DFT results

Rb2OsCl4F2 in I4/mmm by r2SCAN+rVV10 shifted to the HSE06 gap -> refractive index perpendicular to the c axis at 589 nm 1.81, real part of the refractive index for E ∥ c at 589 nm 1.69
TaNiIrAl in F4̄3m by r2SCAN meta-GGA -> net magnetization 0.19 T, spin polarization ratio at the Fermi level -35 %
La₃AgSn₂ in Pnma by r2SCAN meta-GGA -> mean Bader charge on lanthanum atoms 1.30 e, mean Bader charge on silver atoms -0.83 e, mean Bader charge on tin atoms -1.53 e
WP₄O₁₂ in C2/m by r2SCAN+U -> mean atoms-in-molecules (AIM) basin volume for W 11.4 Å3, mean atoms-in-molecules (AIM) basin volume for P 3.0 Å3, mean atoms-in-molecules (AIM) basin volume for O 16.9 Å3
Ti₂Pd₃Pt in Cmmm by r2SCAN meta-GGA -> stiffness matrix element C44 84.2 GPa, stiffness matrix element C55 109 GPa, stiffness matrix element C66 109 GPa
CaLaPdCu in Amm2 by r2SCAN meta-GGA -> shear modulus μ 19.4 GPa, modulus of elasticity 51.8 GPa, lateral contraction ratio ν 0.34, mass per unit volume 5.91 g cm⁻³, hydrostatic bulk modulus 52.2 GPa, A_U 0.26
MgHgS₂ in Cm by r2SCAN meta-GGA -> stiffness matrix element C44 23.2 GPa, stiffness matrix element C55 18.7 GPa, stiffness matrix element C66 13.1 GPa, stiffness matrix element C15 2.7 GPa, stiffness matrix element C25 6.5 GPa, stiffness matrix element C35 -9.5 GPa
RbPa₂Br₈ in P1̄ by r2SCAN+rVV10 -> effective hole mass along a direction 3° from the a axis 2.1 m₀, m_h* (14° from b) 16 m₀
Pb₂AlSnS₅ in Cmc2₁ by r2SCAN meta-GGA -> ρλ figure of merit along the worst transport axis 65.9 ×10⁻¹⁶ Ω m²
Pb₂GeS₄ in P2₁/c by r2SCAN shifted to the HSE06 gap+SOC -> calculated excess of the optical onset over the energy gap 0.25 eV, optical absorption edge at 10 μm⁻¹ (direct transitions only) 2.85 eV, direct absorption coefficient at 589 nm 0.00 per μm, η_max of an ideal 0.5 μm thick solar cell (direct transitions only) 9.5 %
Sr₆FeN₅ in P6₃/mcm by r2SCAN meta-GGA -> ΔE to next VB (same spin) 0.03 eV
LaTa₂O₅N in P2₁ by HSE06 hybrid DFT -> calculated band gap 3.66 eV
MgIrCuGa in F4̄3m by r2SCAN meta-GGA -> Ir 5d projected DOS at the Fermi level (states/eV per Ir atom) 0.58, Cu 3d projected DOS at the Fermi level (states/eV per Cu atom) 0.11, Ga 4s projected DOS at the Fermi level (states/eV per Ga atom) 0.061, Ga 4p projected DOS at the Fermi level (states/eV per Ga atom) 0.40
YMnNiC₂ in I4̄m2 by r2SCAN meta-GGA -> plasma energy ħω_p 3.97 eV, root-mean-square Fermi velocity 4.01 ×10⁵ m/s, ρλ 12.9 ×10⁻¹⁶ Ω m², ω_p,min 3.95 eV, largest principal value of ω_p 3.98 eV, ρ_0λ along the best axis 12.0 ×10⁻¹⁶ Ω m²
C₁₀H₁₂Br₄N₂Pb in C2/m by r2SCAN+SOC -> valence-band spin splitting 0.00 meV, spin-splitting coefficient α_VB 0.00 eV Å, energy separation of the spin-split conduction bands 0.00 meV, spin-splitting parameter α of the conduction band 0.00 eV Å
BaCa₃Pd in Pm3̄m by r2SCAN meta-GGA -> net magnetization 0.031 T, spin polarization ratio at the Fermi level -47 %
gamma-glycine (aminoacetic acid) by r2SCAN+rVV10 -> bulk modulus 32 GPa
Li8GdO6 in R-3 by r2SCAN meta-GGA -> plasma energy ħω_p 1.14 eV, root-mean-square Fermi velocity 0.91 ×10⁵ m/s, ρλ 38.4 ×10⁻¹⁶ Ω m², ω_p,min 1.06 eV, largest principal value of ω_p 1.29 eV, ρ_0λ along the best axis 31.7 ×10⁻¹⁶ Ω m²
PrNdGeI₂ in P3m1 by r2SCAN+rVV10 -> electron density-of-states effective mass 1.0 m₀, conduction band effective density of states N_c at 300 K 2.6e+19 cm⁻³, energy difference between the first and second conduction bands 2.45 eV, m_h 1.1 m₀, hole DOS mass m_dh 2.0 m₀, 300 K effective density of valence-band states N_V 7.3e+19 cm⁻³
C₆H₈ClNO₃ in P2₁/c by r2SCAN+rVV10 -> n(N 2p) per atom summed over filled states 3.5, mean energy of the filled nitrogen 2p states measured from the valence band edge -6.53 eV, n(Cl 3p) per atom summed over filled states 5.7, mean energy of the filled chlorine 3p states measured from the valence band edge -0.25 eV
Fe₂IrPd in P4/mmm by r2SCAN meta-GGA -> volume 13.6 Å³ per atom
Ba₄GdCo₃O₁₂ in Cm by r2SCAN+U -> electron effective mass along the b axis 7.8 m₀, effective electron mass at 3° to the a direction 10 m₀, electron effective mass at 3° from c* 21 m₀
SrPtGaGe₂ in I4̄m2 by r2SCAN meta-GGA -> principal EFG component V_zz at the Sr site -0.96 ×10²¹ V/m², strontium electric field gradient (EFG) asymmetry parameter 0.00, magnitude of e²qQ/h at the Sr site 7.09 MHz, highest zero-field quadrupole resonance frequency of the Sr nuclei 1.18 MHz, principal EFG component V_zz at the Ga site -5.68 ×10²¹ V/m², gallium electric field gradient (EFG) asymmetry parameter 0.00
C₈H₇BF₄O₂Si in P1̄ by r2SCAN+SOC -> valence-band spin splitting 0.00 meV, spin-splitting coefficient α_VB 0.00 eV Å, energy separation of the spin-split conduction bands 0.00 meV, spin-splitting parameter α of the conduction band 0.00 eV Å
C₁₈H₃₂N₈O₂ in P1̄ by r2SCAN+rVV10 -> VB1–VB2 splitting 0.08 eV
Co2SnAs in P21/c by r2SCAN meta-GGA -> volume 14.6 Å³ per atom
NaAgFeCl₄ in I2₁2₁2₁ by r2SCAN+U -> magnetization M 0.00 Bohr magnetons per atom
Sc₂FeGa₈ in P4/mmm by r2SCAN meta-GGA -> ρλ figure of merit along the worst transport axis 21.8 ×10⁻¹⁶ Ω m²
Ba₃Pd₄Zn₂In₂ in P3̄m1 by r2SCAN meta-GGA -> bulk modulus 47 GPa
VCo15Ni4 in P4/mmm by r2SCAN meta-GGA -> plasma energy ħω_p 4.46 eV, root-mean-square Fermi velocity 3.06 ×10⁵ m/s, ρλ 9.85 ×10⁻¹⁶ Ω m², ω_p,min 3.44 eV, largest principal value of ω_p 4.89 eV, ρ_0λ along the best axis 8.28 ×10⁻¹⁶ Ω m²
Ni2TiSi in P63/mmc by r2SCAN meta-GGA -> stiffness matrix element C11 371 GPa, stiffness matrix element C12 149 GPa, stiffness matrix element C13 105 GPa, stiffness matrix element C33 347 GPa, stiffness matrix element C44 87.7 GPa
Sr₂Ga₃Si in Fmmm by r2SCAN meta-GGA -> colour parameter L* 74, redness (a*) -6, CIELAB b* 6, C* (CIELAB color) 8